First-principles data

| crystal | space group | method | remark | formation energy [eV per atom] |
|---|---|---|---|---|
| ordered BeTe$_{0.25}$Se$_{0.75}$ | P-43m, cubic | r2SCAN meta-GGA | - | -0.8 |
| Pd1 Pt1 Sn2 | P-3m1, trigonal | r2SCAN meta-GGA | doubtful: it includes the strain energy of another functional's geometry | -0.6 |
| ordered Sn$_{0.5}$Si$_{0.5}$O$_{2}$ | Cmmm, orthorhombic | DFT (PBE) | doubtful: it includes the strain energy of another functional's geometry | -1.9 |
| WZr3Te8 | Imm2 | optB88-vdW | - | -0.6 |